Calculated properties

Q: What does transition-state theory on HSE06-D3(BJ)//r2SCAN+rVV10 give for the reaction O-H* + Ru(tmm)(CO)3 → O-Ru(CO)3(tmm·H)* (Ru(tmm)(CO)3 = tricarbonyl(trimethylenemethane)ruthenium) at a full inhibitor layer of aniline (bound by aniline → C6H6N* + H*; 1.4 per nm²), less one molecule per cell, on dried a-SiO2 with strained, exposed Si sites and 1.4 free OH/nm² (1.45 nm² slab cell, gas phase at 10 Pa) (remark: not checked against measurements; one patch of a glass that a learned potential made; the slab has a lower form; with estimated vibrations)?
A: The E_a(from adsorbed state, 250 °C) in the Arrhenius rate law is 1.09 eV, the decadic logarithm of the rate coefficient in s⁻¹ for reaction out of the adsorbed state at 250 °C is 2.0, the log10 of the reverse rate constant in s⁻¹ at 250 °C is 0.7 and the base-10 logarithm of the per-site forward rate in s⁻¹ at 250 °C, assuming no reverse reaction is -5.5.

Task: estimate the transition-state theory on HSE06-D3(BJ)//r2SCAN+rVV10 result for the reaction [C5H7O2]* + Ti(NMe2)4 → NMe2* + [C5H7O2]Ti(NMe2)3 (Ti(NMe2)4 = tetrakis(dimethylamido)titanium) at a full inhibitor layer of acetylacetone (enol) (bound by Hacac + NH2* → C5H7O2* + NH3; 3.4 per nm²) on amorphous Si3N4 film surface with NH2 and NH site densities of 4.3 and 4.3 nm⁻², respectively (1.16 nm² slab cell, gas phase at 10 Pa) (remark: not checked against measurements; from a constrained structure, not a true saddle; its edge-sharing tetrahedra may be unusually reactive; one patch of a glass that a learned potential made; the slab has a lower form; with estimated vibrations).
Answer: E_a(from adsorbed state, 250 °C) in the Arrhenius rate law 5.76 eV, decadic logarithm of the rate coefficient in s⁻¹ for reaction out of the adsorbed state at 250 °C -44.7 and log10 of the reactive sticking coefficient at 250 °C -57.4